Simulation summary

[DFT (r2SCAN)] ordered GeS0.5Te0.5 (R3m) (remark: doubtful: it relaxed to a cell whose proportions differ from the given one's by over 8%): calculated smallest direct gap = 0.880 eV
[r2SCAN+rVV10] Nb2SSe9Sn3 (P3m1): density = 5.854 g/cm³, mean distance to the nearest neighbour = 2.651 Å, lattice constant a = 3.690 Å, lattice constant c = 30.90 Å, mean distance from the Nb site to its 6 nearest neighbours = 2.641 Å
[DFT-PBEsol] Ca2N3Ta (C2/m): energy of formation = -1.4 eV per atom
[GW (G0W0 from HSE06)] MgZrSi2O7 (C2): calculated smallest direct gap = 7.633 eV
[hybrid DFT (HSE06)] BeZnTe2 (Pm), Pm order with 58% unlike pairs (remark: doubtful: it includes the strain energy of another functional's geometry): energy relative to the Pna21 order = 11.17 meV/atom
[PET-MAD-S 1.6+D3(BJ) (machine-learned potential)] ClFH8N2 (F-43m): volume = 8 Å³ per atom
[PET-MAD-S 1.6 (machine-learned potential)] Br6Cs2Ta (Fm-3m): bulk modulus = 12 GPa
[DFT-PBEsol] CGeSi3 (Imm2): energy of formation = 0.2 eV per atom
[hybrid DFT (HSE06)] CuPt (Pmma) (remark: doubtful): mean Fermi velocity = 6.973 10⁵ m/s
[SCAN+rVV10] Ca4SnGeS6 (C2/m) (remark: doubtful): mean electron mass = 0.19 electron masses
[MACE-MPA-0 (machine-learned potential)] IrO4Sr2 (P4/mmm), (100) plane strained biaxially by -3%: energy relative to the unstrained cell = 16.99 meV/atom, mean in-plane stress, positive in tension = -5.567 GPa
[hybrid DFT (HSE06)] Fe2O2ScY5 (Amm2) (remark: doubtful: the cell isn't fully relaxed): volume = 20 Å³ per atom
[PET-OMat-S (machine-learned potential)] FeInO6Zn3 (R3m) (remark: without LO-TO splitting): top optical phonon = 592 cm⁻¹
[TM] Sb4SSeTe4 (R3m) (remark: doubtful: the gap is so narrow that the bands may be crossed or inverted): calculated smallest direct gap = 0.129 eV
[DFT (r2SCAN)] W3N (P6322), at 6 GPa: calculated band gap = 0.0 eV
[SevenNet-0 (machine-learned potential)] Hg7MgS5Se3 (P3m1) (remark: without LO-TO splitting): top optical phonon = 308 cm⁻¹